Calculated properties

r²SCAN+rVV10, with faces that PET-OMat relaxed and DFT didn't predicts that ScOs3B4 (scandium osmium boride) [Cmcm, #63] (face: (0 0 1)) has a formation energy ΔEf of a 5 nm nanocrystal, based on slabs optimized with a machine-learning force field alone of -0.292 eV atom⁻¹.